Computed values

We ran PBEsol on r²SCAN+rVV10 geometries on a freestanding Hf<sub>0.5</sub>Zr<sub>0.5</sub>O<sub>2</sub> membrane with (101) faces and 6 cation layers, derived from the tetragonal P42/nmc polymorph (indexed on a 3.6 × 3.6 × 5.2 Å cell, Hf and Zr in alternate planes, bare, 1 Ca for Hf and 1 O vacancy per 45 Å² cell, dopants in the outermost cation layer) (remark: not checked against measurements; the doped film is only metastable) and found that its E<sub>sol</sub>(Ca) per Ca, rocksalt CaO absorbed, monoclinic HfO<sub>2</sub> expelled is -1.449 eV per Ca and its doping-induced change in the vacuum level difference (dopant-side surface minus opposite surface) is -0.49 eV.
When a free-standing (-111) film of 6 cation layers cut from monoclinic (P21/c) ZrO2 (bare, doped with 1 Ca for Zr and 1 O vacancy per 44 Å² cell, dopants in the middle layers) is calculated with r²SCAN on r²SCAN+rVV10 geometries (remark: not checked against measurements), the E<sub>sol</sub>(Ca) per Ca, rocksalt CaO absorbed, monoclinic ZrO<sub>2</sub> expelled is 1.403 eV per Ca and the unsigned change in vacuum-level step relative to the undoped film is 0.09 eV.